Calculated properties

tetragonal BaCu2SnGe (I4mm, No. 107); DFT (r2SCAN); density of states within about 0.2 eV of the Fermi level: 0.377 states/eV per atom
double perovskite Ba2YNbO6, uniaxial strain ∥ [111]: -0.5%; DFT-PBEsol (remark: doubtful); hole mass (harmonic mean over directions): 1.393 m_e
PuBr3, 2D sheet; DFT-PBEsol; net magnetic moment: 1.25 μB/atom
Ir3Au (I4/mmm); DFT (r2SCAN); volume: 15.0 Å³/atom
rhombohedral CdInSbSe (R3m, No. 160); DFT-PBEsol; shear modulus (Hill average): 18.02 GPa; Young's modulus (Hill average): 47.75 GPa; elastic constant C11: 74.22 GPa; elastic constant C12: 33.21 GPa; elastic constant C13: 29.11 GPa; elastic constant C33: 78.65 GPa
La3Cu (Imm2); DFT-PBEsol; formation energy: -0.02 eV/atom
tetragonal Sc5CN4 (I4/m, No. 87); DFT (r2SCAN); volume: 11.7 Å³/atom
orthorhombic CoPd2 (Cmcm, No. 63); EAM (force field); lowest optical phonon at the zone centre (negative if imaginary): 127.5 cm⁻¹